First-principles data

At the r²SCAN level, Co9MgY2 in R3m shows a volume of 14 Å³/atom. According to r²SCAN, Al9Au2Ca3 in Immm has a volume of 20 Å³/atom.